Calculated properties

With DFT (r2SCAN), we obtain for LaCN<sub>2</sub>Br (P2<sub>1</sub>/m, monoclinic) a mean distance from Br to its 16 nearest neighbours of 3.362 Å.